Simulation summary

| formula | space group | theory | remark | formation energy per atom [eV/atom] |
|---|---|---|---|---|
| InTl₃K₂I₆ | #5 | r2SCAN+SOC | - | -1.10 |
| VMg₄O₅ | #87 | rSCAN | not the ground state; doubtful: it includes the strain energy of another functional's geometry | -2.88 |
| Al₂NP | #160 | DFT-r2SCAN | - | -0.83 |
| FrNS₃ | #160 | DFT-r2SCAN | - | -0.06 |
| ZnRh₂Hf | #123 | PET-MAD-S 1.6 (machine-learned potential) | - | -0.86 |
| Au₄Tl₂KRbTe₄ | #12 | PET-MAD-S 1.6 (machine-learned potential) | - | -0.50 |
| ZnKP | #194 | DFT-HSE06 | - | -0.52 |
| TiNbGeSi₃ | #5 | r2SCAN-L | doubtful: it includes the strain energy of another functional's geometry | -0.38 |